gaseous GeS2, name: germanium disulfide by binary-encounter-Bethe (BEB) theory on Hartree-Fock orbitals with an ωB97M-V threshold (remark: not checked against measurements) → electron energy at the ionization cross section maximum 58 eV
gaseous SnF, name: tin monofluoride by binary-encounter-Bethe (BEB) theory on Hartree-Fock orbitals with an ωB97M-V threshold (remark: not checked against measurements) → electron energy at the ionization cross section maximum 64 eV
gaseous CF3CH2, name: 2,2,2-trifluoroethyl radical by binary-encounter-Bethe (BEB) theory on Hartree-Fock orbitals with an ωB97M-V threshold (remark: not checked against measurements) → electron energy at the ionization cross section maximum 111 eV
gaseous MeNHNH2, name: methylhydrazine by binary-encounter-Bethe (BEB) theory on Hartree-Fock orbitals with an ωB97M-V threshold (remark: not checked against measurements) → electron energy at the ionization cross section maximum 80 eV
gaseous (COF)2, name: oxalyl fluoride by binary-encounter-Bethe (BEB) theory on Hartree-Fock orbitals with an ωB97M-V threshold (remark: not checked against measurements) → electron energy at the ionization cross section maximum 115 eV
gaseous c-C4H6F2, name: 1,1-difluorocyclobutane by binary-encounter-Bethe (BEB) theory on Hartree-Fock orbitals with an ωB97M-V threshold (remark: not checked against measurements) → electron energy at the ionization cross section maximum 92 eV
gaseous CH2FCH2F, name: 1,2-difluoroethane by binary-encounter-Bethe (BEB) theory on Hartree-Fock orbitals with an ωB97M-V threshold (remark: not checked against measurements) → electron energy at the ionization cross section maximum 102 eV
gaseous Si2, name: disilicon by binary-encounter-Bethe (BEB) theory on Hartree-Fock orbitals with an ωB97M-V threshold (remark: not checked against measurements) → electron energy at the ionization cross section maximum 44 eV
gaseous MeNH2, name: methylamine by binary-encounter-Bethe (BEB) theory on Hartree-Fock orbitals with an ωB97M-V threshold (remark: not checked against measurements) → electron energy at the ionization cross section maximum 78 eV